ScNi5 (space group F-43m, #216) | r2SCAN | maximum local magnetic moment 0.86 μ_B | net magnetization 0.36 T | Fermi-level spin polarization magnitude 79 % | FM stabilisation energy against the most favourable competing order 16 meV per magnetic atom
SrZnCr(PO4)2 (space group P-1, #2) | r2SCAN+U | maximum local magnetic moment 3.07 μ_B | net magnetization 0.00 T | FM stabilisation energy against the most favourable competing order -46 meV per magnetic atom
FeIr2 (space group Immm) | r2SCAN | maximum local magnetic moment 3.00 μ_B | net magnetization 0.75 T | Fermi-level spin polarization magnitude 15 % | FM stabilisation energy against the most favourable competing order 45 meV per magnetic atom
Sr2Co(SeO3)3 (space group P-1, #2) | r2SCAN+U | maximum local magnetic moment 2.60 μ_B | net magnetization 0.00 T | FM stabilisation energy against the most favourable competing order -1 meV per magnetic atom
Mg3ScO4 (space group Cmmm, #65) | r2SCAN | maximum local magnetic moment 0.18 μ_B | net magnetization 0.00 T | Fermi-level spin polarization magnitude 0.00 % | FM stabilisation energy against the most favourable competing order -7 meV per magnetic atom
Mg3IrO6 (space group R-3, #148) | r2SCAN | maximum local magnetic moment 1.18 μ_B | net magnetization 0.00 T | FM stabilisation energy against the most favourable competing order -60 meV per magnetic atom
FeP3O9 (space group Cc, #9) | r2SCAN+U | maximum local magnetic moment 4.11 μ_B | net magnetization 0.00 T | FM stabilisation energy against the most favourable competing order -4 meV per magnetic atom
CoRu4Si (space group P4/mmm, #123) | r2SCAN | maximum local magnetic moment 1.99 μ_B | net magnetization 0.00 T | Fermi-level spin polarization magnitude 0.00 % | FM stabilisation energy against the most favourable competing order -21 meV per magnetic atom
CaFe3Al9 (space group C2/m, #12) | r2SCAN | maximum local magnetic moment 2.07 μ_B | net magnetization 0.30 T | Fermi-level spin polarization magnitude 16 % | FM stabilisation energy against the most favourable competing order 27 meV per magnetic atom
CrOF3 (space group P4_1, #76) | r2SCAN+U | maximum local magnetic moment 0.89 μ_B | net magnetization 0.20 T | FM stabilisation energy against the most favourable competing order 2 meV per magnetic atom
HfMoO4 (space group P2/c) | r2SCAN0 | maximum local magnetic moment 1.10 μ_B | net magnetization 0.00 T | FM stabilisation energy against the most favourable competing order -1 meV per magnetic atom
Sr3YIr8 (space group R3m, #160) | r2SCAN (remark: the magnetic order is undecided) | maximum local magnetic moment 0.24 μ_B | net magnetization 0.08 T | Fermi-level spin polarization magnitude 18 % | FM stabilisation energy against the most favourable competing order 4 meV per magnetic atom
ScCrO4 (space group Cmm2, #35) | r2SCAN+U | maximum local magnetic moment 0.91 μ_B | net magnetization 0.18 T | FM stabilisation energy against the most favourable competing order 3 meV per magnetic atom
Cu11Ta6O26 (space group P-1, #2) | r2SCAN+U | maximum local magnetic moment 0.73 μ_B | net magnetization 0.00 T | FM stabilisation energy against the most favourable competing order -10 meV per magnetic atom
HfMn3 (space group P3m1) | r2SCAN | maximum local magnetic moment 3.97 μ_B | net magnetization 0.00 T | Fermi-level spin polarization magnitude 0.00 % | FM stabilisation energy against the most favourable competing order -219 meV per magnetic atom
Y4ZrSi3 (space group P-31m, #162) | r2SCAN | maximum local magnetic moment 0.08 μ_B | net magnetization 0.01 T | Fermi-level spin polarization magnitude 9 %
CePt2Au3 (space group Imm2, #44) | r2SCAN (remark: the magnetic order is undecided) | maximum local magnetic moment 0.91 μ_B | net magnetization 0.00 T | Fermi-level spin polarization magnitude 0.00 %
Na2Sr6Ir (space group Fm-3m, #225) | r2SCAN+rVV10 (remark: the magnetic order is undecided) | maximum local magnetic moment 0.02 μ_B | net magnetization 0.01 T | Fermi-level spin polarization magnitude 6 %
Ba2CuOsO6 (space group I4/mmm, #139) | r2SCAN | maximum local magnetic moment 0.78 μ_B | net magnetization 0.22 T | Fermi-level spin polarization magnitude 71 % | FM stabilisation energy against the most favourable competing order 5 meV per magnetic atom
Zr5CoSb3 (space group P6_3/mcm, #193) | r2SCAN | maximum local magnetic moment 1.39 μ_B | net magnetization 0.00 T | Fermi-level spin polarization magnitude 0.00 % | FM stabilisation energy against the most favourable competing order -5 meV per magnetic atom
Sc3VO6 (space group Ia-3) | r2SCAN+U | maximum local magnetic moment 1.58 μ_B | net magnetization 0.00 T | FM stabilisation energy against the most favourable competing order -1 meV per magnetic atom
YIr2O6 (space group P-31m, #162) | r2SCAN | maximum local magnetic moment 0.63 μ_B | net magnetization 0.00 T | FM stabilisation energy against the most favourable competing order -9 meV per magnetic atom
Ba3Ga3Si (space group Imm2, #44) | r2SCAN (remark: the magnetic order is undecided) | maximum local magnetic moment 0.05 μ_B | net magnetization 0.02 T | Fermi-level spin polarization magnitude 12 %
SrY2O2 (space group I4/mmm, #139) | r2SCAN+rVV10 (remark: the magnetic order is undecided) | maximum local magnetic moment 0.12 μ_B | net magnetization 0.02 T | Fermi-level spin polarization magnitude 10 %